Simulation summary

DFT (r2SCAN) run on ZrPuAs2 (R-3m, #166) finished: 400–700 nm absorption cross section per volume of a sphere in water in the small-particle limit = 16 μm²/μm³, 700–1350 nm absorption cross section per volume of a sphere in water in the small-particle limit = 6.1 μm²/μm³